DFT results

Compound; Space group; Theory; Formation energy per atom [eV per atom]
zirconium monoarsenide (ZrAs); P2₁3; r²SCAN; -1.1
strontium pyroantimonate (Sr₂Sb₂O₇); Imma; r²SCAN+rVV10; -2.4